First-principles data

V2PtC (P6_3/mmc), (10-12) surface by DFT (r2SCAN) → vacuum work function 4.05 eV